DFT results

r2SCAN+D3(BJ)-ATM gives the (110) surface of Y3ScAl4 (space group P4/mmm) (4.9 Å film) a work function Φ of 3.09 eV. rev-vdW-DF2 gives a slab cut parallel to the (001) plane of HfZr₂Rh₃ (about 15 Å thick (on the ordered crystal's own axes), with Ir for the outermost Rh) a work function Φ of 4.12 eV. r2SCAN+SOC gives the (100) surface of CaCu₂As₂ (space group P4/nmm) (6.2 Å film) a work function Φ of 4.39 eV. mBEEF gives the (110) surface of NbNiSn (space group F4̄3m) (10.5 Å film) a work function Φ of 4.65 eV. r2SCAN predicts that the (001) surface of Ti₂Ta₂Nb₂C₃ (space group C2/m) (7.2 Å film) has a work function Φ of 4.60 eV. HSE06 gives the (110) surface of Ti₃Ir₂Pd (space group P4/mmm) (8.1 Å film) a work function Φ of 4.06 eV. HSE06 predicts that the (100) surface of CaPtGeSi₂ (space group I4mm) (12.8 Å film) has a work function Φ of 4.16 eV. r2SCAN predicts that the (110) surface of NbIr₄Al₅ (space group P4/mmm) (6.3 Å film) has a work function Φ of 4.85 eV. PBEsol gives the (110) surface of Y₅Ru₄Ni (space group P4/mmm) (9.5 Å film) a work function Φ of 3.60 eV. HSE06 predicts that the (101̄0) surface of LuPtSn (space group P6̄2m) (12.8 Å film) has a work function Φ of 3.51 eV. r2SCAN+D3(BJ)-ATM gives the (110) surface of Sr₂Ca₂In₂N (space group I4₁/amd) (9.1 Å film) a work function Φ of 2.54 eV. HSE06 predicts that the (010) surface of La2CoAg (space group P21/m) (4.5 Å film) has a work function Φ of 2.58 eV. PBEsol predicts that the (101) surface of FeIr4Zn (space group P4/mmm) (10.5 Å film) (remark: not the ground state) has a work function Φ of 4.99 eV. PBEsol predicts that a slab cut parallel to the (112̄0) plane of CaCu₂Al (about 10 Å thick, with Si for the outermost Al) has a work function Φ of 3.71 eV. r2SCAN predicts that the (10-11) surface of HfCo6Si6 (space group P6/mmm) (7.3 Å film) has a work function Φ of 5.05 eV. r2SCAN predicts that the (100) surface of Mg₂LaZn₂ (space group I4/mmm) (6.5 Å film) has a work function Φ of 3.29 eV.